Calculated properties

compound  system  theory  remark  result
bare Ge(001)-2×1  band of the Ge-B stretch of BH2 bonded to two Ge (mixed with the skeletal bend at GeH bonded to B and two Ge; the higher in wavenumber of 2 such; one mode per cell) at the reacting site after the step BH3(g) → BH2* + H* (at the two atoms of one dimer (bare Ge and bare Ge)), 2.6 nm² cell  r2SCAN+rVV10  other bonds also changed, which the equation doesn't show; the product may have lower forms  mean length of the stretching bonds 1.994 Å; Cartesian force constant between the bond's two atoms (along the bond) 10.8 eV/Å²; share of the named motion in the band 65 %
dissociation of adsorbed HCHO into adsorbed HCO and H on C₆H₆-precovered Mo(110) (1.7 C₆H₆ per nm²)  1.75 nm² cell  RPBE//rev-vdW-DF2  the clean surface's cell may differ in width  energy of the transition state less that on the clean surface, both relative to the gas 0.12 eV
excess argon atom in a-TaN  mean over cells, most stable site half filled in equilibrium with ideal Ar gas  PBEsol on rescaled r2SCAN geometries  not checked against measurements; a most stable site has a host atom moved to another place, and a lower one may have been missed; a learned potential made the glass  log10 of the gas pressure in bar (25 °C) 63.5; log10 of the gas pressure in bar (100 °C) 52.1; log10 of the gas pressure in bar (400 °C) 31.8
amorphous In-Ga oxide (In:Ga = 3:1)  O atom (bonded to 1 In and 2 Ga; 3.85 Å from the defect) at an O vacancy (charge 0; the missing O was bonded to 3 In and 1 Ga; nearest metals Ga at 1.6 Å, In at 2.0 Å, In at 2.3 Å, In at 2.7 Å and Ga at 3.4 Å)  LAK on r2SCAN geometries  such values missed their lab check; a learned potential made the glass; it may ionize in a larger cell  quadrupole coupling C_Q of ¹⁷O 4.11 MHz